Simulation summary

[PBEsol] Ru2Al3 (I4/mmm): density of electronic states g(E) within roughly 0.4 eV on either side of the Fermi level = 0.328 states/eV per atom